Computed values

## RbNaTeCl6 in P312
PET-MAD-S 1.6 (machine-learned potential) results
min. optical phonon freq. at Γ (imag. as negative): 26.21 cm^-1

## AlYSi in Cmcm, no. 63
AM05 results
E_form: -0.46 eV atom⁻¹

## TiBiO₃ in R3̄c, no. 167
MACE-MPA-0 (machine-learned potential) results
remark: without LO-TO splitting
ω_max(Γ): 522 cm^-1

## MoTi₃C₂N₂ in P4mm, no. 99
GFN1-xTB (tight binding) results
volume per atom: 9.6 A^3/atom